First-principles data

AsIn6P5 (C222, orthorhombic), (001) in-plane biaxial strain of +1%; DFT (PBEsol); volume 26 Å^3/atom
palmierite-type O8P2Sr3, ε_[11-20] = +2%, uniaxial; WC; calculated Eg^dir 5.753 eV